Simulation summary

CsTlTiF6 in P3m1, no. 156, -3% uniaxial strain along [11-20]
functional: DFT (PBE)
remark: doubtful
reciprocal of the direction-averaged inverse hole effective mass: 2.594 mₑ

Sr2ZrTiO6 in Pmm2
functional: rSCAN
remark: doubtful
reciprocal of the direction-averaged inverse hole effective mass: 1.374 mₑ

cesium thallium trichloride (CsTlCl3) in Fm-3m, no. 225, -3% biaxial strain in the (001) plane, other dimensions held
functional: r2SCAN meta-GGA
reciprocal of the direction-averaged inverse hole effective mass: 0.538 mₑ
total energy per atom referenced to zero strain: 12.49 meV/atom
⟨σ∥⟩ (tension positive): -1.917 GPa

AgSbCl4 in C2/m
functional: vdW-DF-cx
remark: doubtful
reciprocal of the direction-averaged inverse hole effective mass: 2.086 mₑ

B3AlP4 in Cm
functional: DFT (PBEsol)
reciprocal of the direction-averaged inverse hole effective mass: 0.327 mₑ

HfTi3O8 in C222, no. 21, +2.25% uniaxial strain along [100], other dimensions held
functional: GFN1-xTB (tight binding)
remark: doubtful
reciprocal of the direction-averaged inverse hole effective mass: 1.570 mₑ

SnGeS2 in Pmn2_1, no. 31
functional: TPSS
reciprocal of the direction-averaged inverse hole effective mass: 0.376 mₑ

La2PbHfO6 in R-3, no. 148, at 2 GPa
functional: DFT (PBE)
reciprocal of the direction-averaged inverse hole effective mass: 0.930 mₑ

Sr4Cl5F3 in P-43m, on the lattice of Ca4Cl5F3
functional: r2SCAN meta-GGA
remark: doubtful
reciprocal of the direction-averaged inverse hole effective mass: 1.111 mₑ

8H-silicon carbide, -4.5% uniaxial strain along [0001]
functional: DFT-LDA
reciprocal of the direction-averaged inverse hole effective mass: 0.551 mₑ
total energy per atom referenced to zero strain: 37.32 meV/atom
tension-positive uniaxial stress: -26.50 GPa
expt.: unstrained SiC (α, P63mc): hole mass = 1 m_e (weighted average)

α-gallium oxide in R-3c, no. 167
functional: DFT (PBEsol)
reciprocal of the direction-averaged inverse hole effective mass: 1.351 mₑ

Cd3Zn3S5Se in P3m1, no. 156, +3% uniaxial strain along [11-20]
functional: DFT (PBEsol)
reciprocal of the direction-averaged inverse hole effective mass: 0.336 mₑ
total energy per atom referenced to zero strain: 3.570 meV/atom
tension-positive uniaxial stress: 1.771 GPa

ScAl4BN6 in P3m1
functional: GLLB-SC
reciprocal of the direction-averaged inverse hole effective mass: 0.969 mₑ

α-rhodium(III) oxide, +1.5% biaxial strain in the (10-10) plane
functional: DFT (PBE)
reciprocal of the direction-averaged inverse hole effective mass: 2.427 mₑ
total energy per atom referenced to zero strain: 4.453 meV/atom
⟨σ∥⟩ (tension positive): 4.487 GPa

SrPbTi2O6 in Fm-3m, no. 225
functional: DFT (PBE)
remark: doubtful
reciprocal of the direction-averaged inverse hole effective mass: 1.019 mₑ

SrC2N2Se2 in C2/c, -2.4% uniaxial strain along [001]
functional: DFT (PBEsol)
remark: doubtful
reciprocal of the direction-averaged inverse hole effective mass: 2.027 mₑ